Within DFT-HSE06, a neutral Au vacancy in Ba₂Pd₄AuSn₃ intermetallic (P-4m2, tetragonal) (pure-element reservoirs, 40-atom supercell) (remark: doubtful: it includes the strain energy of another functional's geometry) is found to have a formation enthalpy of 0.94 eV.

Within BLYP, a neutral Se vacancy (next to 1 Cu and 3 Ti) in copper titanium indium selenide CuTi₄InSe₈ (I-4m2, tetragonal) (pure-element reservoirs, 28-atom supercell) (remark: doubtful: it includes the strain energy of another functional's geometry) is found to have a formation enthalpy of 2.32 eV.

A neutral P vacancy (6-fold site) in lanthanum nickel phosphide La₂Ni₄P₃ (I-4m2, tetragonal) (pure-element reservoirs, 36-atom supercell) was studied in DFT-HSE06 (remark: doubtful: it includes the strain energy of another functional's geometry), where its formation enthalpy equals 3.81 eV.

Within DFT-r2SCAN, a neutral As vacancy (site 3 of 3) in Ga2NAs (Pm) (24-atom cell, from the pure elements) is found to have a formation enthalpy of 1.80 eV.

A neutral Be interstitial in beryllium cadmium selenide BeCdSe₂ (P-4m2, tetragonal) (pure-element reservoirs, 32-atom supercell) was studied in TPSS (remark: doubtful: it includes the strain energy of another functional's geometry), where its formation enthalpy equals 2.42 eV.

Within DFT-HSE06, the neutral H interstitial in SnCd₄GeO₈ (C2/m, monoclinic) (pure-element reservoirs, 28-atom supercell) (remark: doubtful: it includes the strain energy of another functional's geometry) is found to have a formation enthalpy of 0.51 eV.

A neutral C vacancy in KBC₄N₄ (I4₁/a, tetragonal) (pure-element reservoirs, 40-atom supercell) was studied in DFT-r2SCAN, where its formation enthalpy equals 2.54 eV.

Within DFT-HSE06, a neutral La vacancy in magnesium lanthanum nickel silicide MgLaNi₂Si₂ (P-3m1, trigonal) (pure-element reservoirs, 24-atom supercell) (remark: doubtful: it includes the strain energy of another functional's geometry) is found to have a formation enthalpy of 4.60 eV.

A neutral Cd vacancy (site 2 of 4) in lead cadmium sulfide PbCd₇S₈ (Amm2, orthorhombic) (pure-element reservoirs, 32-atom supercell) was studied in r2SCAN+rVV10 (remark: doubtful: it includes the strain energy of another functional's geometry), where its formation enthalpy equals 3.13 eV.

Within DFT-HSE06, a neutral Ge vacancy (site 2 of 3) in strontium platinum gold germanide Sr₂Pt₃AuGe₄ (P-4m2, tetragonal) (pure-element reservoirs, 30-atom supercell) (remark: doubtful: it includes the strain energy of another functional's geometry) is found to have a formation enthalpy of 1.34 eV.

A neutral Sn vacancy in ScPtNiSn intermetallic (F-43m, cubic) (pure-element reservoirs, 32-atom supercell) was studied in DFT-r2SCAN, where its formation enthalpy equals 2.54 eV.

Within DFT-r2SCAN, a neutral Sb vacancy (site 2 of 4) in Al₃PSb₂ (Pm, monoclinic) (pure-element reservoirs, 48-atom supercell) is found to have a formation enthalpy of 3.69 eV.

The neutral B interstitial in scandium hafnium nitride ScHfN₂ (P6₃/mmc, hexagonal) (pure-element reservoirs, 32-atom supercell) was studied in PET-MAD-S 1.6 (machine-learned potential), where its formation enthalpy equals 3.70 eV.

Neutral Al on the P site (site 1 of 2) in Al₃P₂As (P3m1, trigonal) (pure-element reservoirs, 24-atom supercell) was studied in DFT-r2SCAN (remark: doubtful), where its formation enthalpy equals 4.40 eV.

A neutral Au-on-Zn antisite (site 4 of 7) in Au3Zn13 (Amm2) (32-atom cell, Au-rich) was studied in DFT-r2SCAN, where its formation enthalpy equals -0.59 eV.

Within DFT (LDA), a neutral N interstitial in Ga₄NPAs₂ (P-4m2, tetragonal) (pure-element reservoirs, 32-atom supercell) (remark: doubtful: it includes the strain energy of another functional's geometry) is found to have a formation enthalpy of -0.40 eV.